First-principles data

| Formula | Symmetry | Theory | Result |
|---|---|---|---|
| monoclinic FrMoCl6 | C2/c | r2SCAN+U+rVV10 | electron effective mass mn* (density of states) 2.8 mₑ; effective density of states for electrons at T = 300 K 1.2e+20 per cm³; separation between the lowest conduction band and the next one of the same spin 0.00 eV; separation between Ec↑ and Ec↓ 0.74 eV; effective hole mass 3.0 mₑ; hole density-of-states effective mass 1.9 mₑ |
| chalcopyrite MgSiP2 | I-42d | r²SCAN | electron effective mass mn* (density of states) 0.35 mₑ; effective density of states for electrons at T = 300 K 5.3e+18 per cm³; energy distance from the lowest conduction band to the next 1.14 eV; effective hole mass 0.54 mₑ; hole density-of-states effective mass 0.52 mₑ; 300 K effective density of valence-band states NV 9.3e+18 per cm³ |
| monoclinic CsNiAsF6 | C2 | r2SCAN+U | electron effective mass mn* (density of states) 12 mₑ; effective density of states for electrons at T = 300 K 9.9e+20 per cm³; separation between the lowest conduction band and the next one of the same spin 0.35 eV; separation between Ec↑ and Ec↓ 0.84 eV; effective hole mass 9.5 mₑ; hole density-of-states effective mass 7.4 mₑ |
| KNi(N2HS2)(CN)2 | P21/c | r2SCAN+rVV10 | electron effective mass mn* (density of states) 6.8 mₑ; effective density of states for electrons at T = 300 K 4.4e+20 per cm³; energy distance from the lowest conduction band to the next 0.00 eV; effective hole mass 3.4 mₑ; hole density-of-states effective mass 4.9 mₑ; 300 K effective density of valence-band states NV 2.7e+20 per cm³ |
| PbPu2O6 | C2/m | r²SCAN | electron effective mass mn* (density of states) 20 mₑ; effective density of states for electrons at T = 300 K 2.2e+21 per cm³; separation between the lowest conduction band and the next one of the same spin 0.08 eV; effective hole mass 13 mₑ; hole density-of-states effective mass 8.9 mₑ; 300 K effective density of valence-band states NV 6.7e+20 per cm³ |
| rhombohedral Bi2GeSe4 | R3m | r2SCAN+rVV10 | electron effective mass mn* (density of states) 0.70 mₑ; effective density of states for electrons at T = 300 K 1.5e+19 per cm³; energy distance from the lowest conduction band to the next 0.65 eV; effective hole mass 0.77 mₑ; hole density-of-states effective mass 2.4 mₑ; 300 K effective density of valence-band states NV 9.3e+19 per cm³ |
| monoclinic Na3CePu2Se6 | C2/m | r2SCAN+rVV10 | electron effective mass mn* (density of states) 14 mₑ; effective density of states for electrons at T = 300 K 1.3e+21 per cm³; separation between the lowest conduction band and the next one of the same spin 0.00 eV; hole density-of-states effective mass 19 mₑ; 300 K effective density of valence-band states NV 2.1e+21 per cm³; VB1–VB2 splitting in the spin channel of the VBM 0.52 eV |
| LiNbSiO5 | C2/c | r²SCAN | electron effective mass mn* (density of states) 3.2 mₑ; effective density of states for electrons at T = 300 K 1.4e+20 per cm³; energy distance from the lowest conduction band to the next 0.22 eV; effective hole mass 3.2 mₑ; hole density-of-states effective mass 7.9 mₑ; 300 K effective density of valence-band states NV 5.6e+20 per cm³ |
| double perovskite Ca2GaTaO6 | - | r²SCAN | electron effective mass mn* (density of states) 2.0 mₑ; effective density of states for electrons at T = 300 K 7e+19 per cm³; energy distance from the lowest conduction band to the next 0.00 eV; effective hole mass 4.8 mₑ; hole density-of-states effective mass 9.8 mₑ; 300 K effective density of valence-band states NV 7.7e+20 per cm³ |
| rhombohedral C6H14Cl6N2Pt | R-3m | r2SCAN+rVV10 | electron effective mass mn* (density of states) 11 mₑ; effective density of states for electrons at T = 300 K 9.6e+20 per cm³; energy distance from the lowest conduction band to the next 0.00 eV; effective hole mass 9.0 mₑ; hole density-of-states effective mass 10 mₑ; 300 K effective density of valence-band states NV 8.2e+20 per cm³ |
| RbTl4I5 | Immm | r2SCAN+rVV10 | electron effective mass mn* (density of states) 1.1 mₑ; effective density of states for electrons at T = 300 K 3e+19 per cm³; energy distance from the lowest conduction band to the next 0.12 eV; effective hole mass 0.71 mₑ; hole density-of-states effective mass 1.5 mₑ; 300 K effective density of valence-band states NV 4.4e+19 per cm³ |
| monoclinic BaNi(PO4)2 | C2/m | r2SCAN+U | electron effective mass mn* (density of states) 5.2 mₑ; effective density of states for electrons at T = 300 K 3e+20 per cm³; energy distance from the lowest conduction band to the next 0.38 eV; effective hole mass 5.2 mₑ; hole density-of-states effective mass 11 mₑ; 300 K effective density of valence-band states NV 9.7e+20 per cm³ |
| orthorhombic Sr3MgSiN4 | Pnna | r²SCAN | electron effective mass mn* (density of states) 0.41 mₑ; effective density of states for electrons at T = 300 K 6.6e+18 per cm³; energy distance from the lowest conduction band to the next 0.48 eV; effective hole mass 2.5 mₑ; hole density-of-states effective mass 5.4 mₑ; 300 K effective density of valence-band states NV 3.2e+20 per cm³ |
| triclinic LiMn(PO4)2 | P-1 | r2SCAN+U | electron effective mass mn* (density of states) 12 mₑ; effective density of states for electrons at T = 300 K 1.1e+21 per cm³; separation between the lowest conduction band and the next one of the same spin 0.96 eV; effective hole mass 4.8 mₑ; hole density-of-states effective mass 9.6 mₑ; 300 K effective density of valence-band states NV 7.5e+20 per cm³ |
| rhombohedral Ca2EuV2O8 | R-3m | r²SCAN | electron effective mass mn* (density of states) 2.5 mₑ; effective density of states for electrons at T = 300 K 9.9e+19 per cm³; separation between the lowest conduction band and the next one of the same spin 0.30 eV; separation between Ec↑ and Ec↓ 0.20 eV; hole density-of-states effective mass 33 mₑ; 300 K effective density of valence-band states NV 4.7e+21 per cm³ |
| orthorhombic NOF | P212121 | r2SCAN+rVV10 | electron effective mass mn* (density of states) 7.5 mₑ; effective density of states for electrons at T = 300 K 5.1e+20 per cm³; energy distance from the lowest conduction band to the next 0.00 eV; effective hole mass 8.6 mₑ; hole density-of-states effective mass 16 mₑ; 300 K effective density of valence-band states NV 1.6e+21 per cm³ |
| trigonal Hf2N2Se | P-3m1 | r²SCAN | electron effective mass mn* (density of states) 0.71 mₑ; effective density of states for electrons at T = 300 K 1.5e+19 per cm³; energy distance from the lowest conduction band to the next 1.92 eV; effective hole mass 0.52 mₑ; hole density-of-states effective mass 0.55 mₑ; 300 K effective density of valence-band states NV 1e+19 per cm³ |
| triclinic CsVH2Br8 | P-1 | r2SCAN+rVV10 | electron effective mass mn* (density of states) 5.5 mₑ; effective density of states for electrons at T = 300 K 3.2e+20 per cm³; energy distance from the lowest conduction band to the next 0.03 eV; effective hole mass 2.3 mₑ; hole density-of-states effective mass 3.7 mₑ; 300 K effective density of valence-band states NV 1.8e+20 per cm³ |
| monoclinic WP3O9 | Cc | r2SCAN+U | electron effective mass mn* (density of states) 0.32 mₑ; effective density of states for electrons at T = 300 K 4.6e+18 per cm³; separation between the lowest conduction band and the next one of the same spin 1.07 eV; separation between Ec↑ and Ec↓ 0.28 eV; effective hole mass 8.3 mₑ; hole density-of-states effective mass 4.6 mₑ |
| triclinic C12H21NO | P-1 | r2SCAN+rVV10 | electron effective mass mn* (density of states) 3.8 mₑ; effective density of states for electrons at T = 300 K 1.8e+20 per cm³; energy distance from the lowest conduction band to the next 0.08 eV; effective hole mass 17 mₑ; hole density-of-states effective mass 14 mₑ; 300 K effective density of valence-band states NV 1.3e+21 per cm³ |
| Cs3V2Cl9 | P63/mmc | r2SCAN+U+rVV10 | electron effective mass mn* (density of states) 4.2 mₑ; effective density of states for electrons at T = 300 K 2.1e+20 per cm³; separation between the lowest conduction band and the next one of the same spin 0.05 eV; effective hole mass 11 mₑ; hole density-of-states effective mass 9.3 mₑ; 300 K effective density of valence-band states NV 7.2e+20 per cm³ |
| tetragonal ordered Mg0.5Zn0.5O | I-42d | r²SCAN | electron effective mass mn* (density of states) 0.31 mₑ; effective density of states for electrons at T = 300 K 4.3e+18 per cm³; energy distance from the lowest conduction band to the next 3.60 eV; effective hole mass 2.8 mₑ; hole density-of-states effective mass 3.6 mₑ; 300 K effective density of valence-band states NV 1.7e+20 per cm³ |
| monoclinic PbGa2UBr8 | P2/m | r2SCAN+U | electron effective mass mn* (density of states) 8.6 mₑ; effective density of states for electrons at T = 300 K 6.4e+20 per cm³; separation between the lowest conduction band and the next one of the same spin 0.11 eV; separation between Ec↑ and Ec↓ 0.98 eV; effective hole mass 2.1 mₑ; hole density-of-states effective mass 2.3 mₑ |
| triclinic KMn(SeO4)2 | P-1 | r²SCAN | electron effective mass mn* (density of states) 16 mₑ; effective density of states for electrons at T = 300 K 1.6e+21 per cm³; separation between the lowest conduction band and the next one of the same spin 1.07 eV; effective hole mass 5.5 mₑ; hole density-of-states effective mass 7.5 mₑ; 300 K effective density of valence-band states NV 5.2e+20 per cm³ |